Computed values

[DD-r2SCANH] LiCN (space group Pnma): calculated band gap = 10.41 eV